LAK on r2SCAN geometries run on a-InGaO (In:Ga = 3:1), O atom (bonded to 4 In at 2.12 to 2.24 Å), defect-free quenched configuration #2 (remark: such values missed their lab check; a learned potential made the glass) finished: C_Q(¹⁷O) = -2.32 MHz
r2SCAN+rVV10 run on lone Mo adatom on stepped Rh(111) at the B step (triangular microfacet) (remark: this method missed its lab check on barriers; the adatom is metastable, as it's lower once it enters or rearranges the surface; the slab's magnetism may be an artefact) finished: terrace hopping barrier, upper terrace = 0.443 eV, energy barrier for hops parallel to the step, at its lower edge = 0.529 eV, descent saddle-point energy for the hop mechanism, relative to the upper-edge adsorption site = 0.540 eV, Ehrlich–Schwoebel barrier for hopping (step-descent saddle energy minus terrace saddle energy) = 0.639 eV, step-descent barrier by exchange, from the upper step edge = 0.056 eV, additional step-edge barrier for exchange descent, taken as descent saddle energy minus terrace saddle energy = 0.154 eV
r2SCAN+rVV10 run on polar orthorhombic (Pca21) HfO2 with Fe on 6.25% of the cation sites and compensating vacancies on 1.56% of the O sites, zero stress, single Hf30Fe2O63 SQS, homogeneous polarization switching via Pbcm, O ions crossing the cation planes finished: mean anion displacement relative to the cations = 0.706 Å, effective charge per anion over the polarisation reversal path = -2.03 e
HSE06 (partly with r2SCAN force constants) + T-matrix and Boltzmann transport run on zinc-blende GaP (F-43m), Sb on P's site, neutral, 1e20 defects/cm³ (remark: the same calculation in r2SCAN missed its lab check) finished: phonon thermal conductivity degradation (T = 300 K) = 61 %, Δ(1/κ) at 300 K = 14 m K/kW
binary-encounter-Bethe (BEB) theory on Hartree-Fock orbitals with an ωB97M-V threshold run on gaseous BH2Ph, name: phenylborane (remark: not checked against measurements) finished: peak electron-impact total ionization cross section (TICS) = 14.8 Å², E(σ_max) for electron-impact ionization = 73 eV
LAK with a full core hole on r2SCAN geometries run on amorphous InGaZnO4 of low density (5.24 g/cm³), O atom (neighbours Ga at 1.89 Å (which has 4 O), Ga at 1.94 Å (4 O), Zn at 2.03 Å (4 O), Zn at 2.10 Å (5 O)), defect-free, quenched sample 2, 1 eV broadening, energy scale calibrated to ZnO's measured peak (remark: not checked against measurements; a learned potential made the glass) finished: O K-edge absorption cross section at the 1st of 2 peaks = 1.54 Mb, peak absorption cross section at the oxygen K edge (2nd peak out of 2) = 0.39 Mb
transition-state theory on PBE0-D3(BJ) run on the gas-phase reaction TeBr2 + NH3 → TeBr(NH2) + HBr (remark: not checked against measurements; the barrier from the reactants' complex may be much higher) finished: base-10 logarithm of the per-molecule reaction rate in s⁻¹ at 200 °C and p(co-reactant) = 100 Pa = -8.5, base-10 logarithm of the per-molecule reaction rate in s⁻¹ at 300 °C and p(co-reactant) = 100 Pa = -6.5, base-10 logarithm of the per-molecule reaction rate in s⁻¹ at 400 °C and p(co-reactant) = 100 Pa = -5.2
r2SCAN+rVV10 run on Ru (0001), bare, bis(ethylcyclopentadienyl)ruthenium adsorbed on a full inhibitor layer of aniline (bound by aniline → C6H6N* + ½ H2; 1.9 per nm²), less one molecule per cell,, supercell area of 1.57 nm² (remark: not checked against measurements) finished: adsorption energy for molecular (undissociated) adsorption, negative if favorable = -1.99 eV
rev-vdW-DF2 run on the reaction cyclo[CCCH2CH2CCCH2CH2]* → cyclo[CCCH2CH2CCCH2CH]* + H* on Ir(211) (remark: not checked against measurements) finished: ΔE_r (each adsorbed species calculated separately) = -0.48 eV
TASK on r2SCAN+rVV10 geometries run on short-circuited thin-film capacitor of (001)-oriented P4mm PbZr0.5Ti0.5O3 contacted by the RuO2 planes of two SrRuO3(001) electrodes, 17 cation planes thick, ending in PbO, ordered alloy, cubic perovskite SrRuO3 strained to fit the film, abrupt single-domain model (remark: not checked against measurements; sensitive to spin) finished: out-of-plane electric field in the film (negative when opposite to the polarization) = -4.0 MV/cm
harmonic transition-state theory on optB88-vdW//rev-vdW-DF2 run on the reaction SiIN(C(CH3)(NCH(CH3)2))(CH(CH3)2)* → iPr-amd* + SiI* on Ni/Si-terminated NiSi(111), iPr-amd: N,N'-diisopropylacetamidinate (remark: the same calculation in rev-vdW-DF2 missed its lab check on barriers; the saddle has no imaginary mode on a rigid slab; the saddle is mainly another motion than the bond's breaking) finished: log10 of the reverse rate coefficient in s⁻¹ per surface site at 300 °C, for unit coverages of the reacting species = 2.2
r²SCAN run on Pca2₁ HfO2 with 6.25% Si on the cation sites, zero stress, single Hf30Si2O64 SQS, single domain, axis 1 ∥ long axis, axis 3 ∥ P (fluorite reference) (remark: not checked against measurements) finished: elastic modulus C44 = 87 GPa, elastic modulus C55 = 33 GPa, elastic modulus C66 = 99 GPa